Simulation summary

Q: What does r²SCAN give for Nb$_{3}$FeB$_{7}$ [Cmcm]?
A: The reflectance at a wavelength of 450 nm is 53 %, the reflectance at a wavelength of 550 nm is 59 %, the reflectance at a wavelength of 633 nm is 63 % and the reflectance at a wavelength of 650 nm is 64 %.

Task: estimate the r²SCAN result for MgGa$_{2}$P$_{2}$ [P6$_{3}$/mmc].
Answer: reflectance at a wavelength of 450 nm 42 %, reflectance at a wavelength of 550 nm 39 %, reflectance at a wavelength of 633 nm 36 % and reflectance at a wavelength of 650 nm 36 %

Task: estimate the r²SCAN result for Y$_{2}$Au$_{6}$In [C2/m].
Answer: reflectance at a wavelength of 450 nm 49 %, reflectance at a wavelength of 550 nm 57 %, reflectance at a wavelength of 633 nm 61 % and reflectance at a wavelength of 650 nm 61 %

Q: What does r²SCAN give for ZrFe2P2 [I4/mmm]?
A: The reflectance at a wavelength of 450 nm is 42 %, the reflectance at a wavelength of 550 nm is 44 %, the reflectance at a wavelength of 633 nm is 45 % and the reflectance at a wavelength of 650 nm is 46 %.